DFT results

BaGa2Sb2O7 (space group R32), negative charge carriers (e⁻) | HSE06 with spin–orbit coupling | S at carrier concentration 1e+18 cm⁻³ and T = 900 K -701 uV/K | S at carrier concentration 1e+19 cm⁻³ and T = 900 K -502 uV/K | S at carrier concentration 1e+20 cm⁻³ and T = 900 K -304 uV/K | S at carrier concentration 1e+21 cm⁻³ and T = 900 K -107 uV/K